Computed values

Compound  Case  Functional  Remark  Infrared intensity (per cell, field normal to the surface) [km/mol]
clean Si(001)-2×1  band of the symmetric Ge-Si stretch of SiH2 bonded to two Ge (one mode per cell) at the reacting site after the step SiH2(g) → SiH2* (at the two atoms of one dimer (bare Ge and bare Ge)), 2.4 nm² cell  PBEsol  not checked against measurements; the product may have lower forms  0.2
amorphous SiO$_{2}$ surface carrying 4.1 × 10¹⁴ OH/cm²  band of the O-H stretch of hydrogen-bonded OH bonded to Si (the lower in wavenumber of 2 such; one mode per cell) at the reacting site after the step O-H* + SiH3(NiPr2) → O-SiH3* + HNiPr2, slab model with a cell area of 1.5 nm²  PBEsol  not checked against measurements; one small patch, and a learned potential made the glass; the product may have lower forms  0.0